crystal, space group, case, functional, remark, result
trigonal CdZn2S3, "P31m, no. 157", "(10-10) surface plane, 11.7 Å film", DFT-HSE06, -, calculated direct band gap 3.146 eV
rhombohedral Hf2V3Rh, "R-3m, no. 166", "Zr at the Hf position, 1 in 8", DFT-HSE06, doubtful: it includes the strain energy of another functional's geometry, substitution energy 0.10 eV
rhombohedral silver indium diselenide, "R-3m, no. 166", -, WC, -, electronic DOS in a window of about ±0.4 eV centered on the Fermi energy 0.358 states/eV per atom
Ge3Si2C, I-4m2, "(100) surface, 5.5 Å film, hydrogen-capped", DFT (LDA), -, calculated direct band gap 0.452 eV
B11 TiAg, P4/nmm, "Cu substituting for Ag, 1 in 16", DFT-HSE06, -, electronic DOS in a window of about ±0.4 eV centered on the Fermi energy 0.317 states/eV per atom
rhombohedral ScInSe2, "R3m, no. 160", "Br at the Se position (site 2 of 2), 1 in 14", DFT-PBEsol, -, calculated widest band gap in the vicinity of the Fermi level 0.554 eV; calculated HOMO-LUMO energy gap ΔE_HL 0.000 eV
tetragonal USbS, "P4/nmm, no. 129", "(100) surface plane, 4.0 Å film", DFT-HSE06, doubtful: it includes the strain energy of another functional's geometry, surface energy γ 0.51 J/m²
cubic HfVCo4, "F-43m, no. 216", "Zr at the Hf position, 1 in 4", PBEsol+DMFT, -, largest screened d-shell local moment in the paramagnetic phase 0.773 μ_B; maximum instantaneous local moment of a d shell 2.108 μ_B
ZrPdIn5, P4/mmm, "neutral Pd vacancy, 28-atom cell, from the pure elements", PET-OMAD-S (machine-learned potential), -, E_f 1.28 eV
tetragonal SrFe2P2, "I4/mmm, no. 139", "(101) surface plane, 3.6 Å film", DFT (LDA), -, electronic DOS in a window of about ±0.2 eV centered on the Fermi energy 0.891 states/eV per atom; spin polarization P close to the Fermi level -71.38 %; maximum local spin moment 1.697 μ_B
tetragonal SrCaCr2O8, "I-4m2, no. 119", "(100) surface plane, 11.1 Å film", PBEsol+U, -, electron affinity χ 4.47 eV
Ti2NiAl, I4/mmm, -, DFT-HSE06, -, electronic DOS in a window of about ±0.2 eV centered on the Fermi energy 0.652 states/eV per atom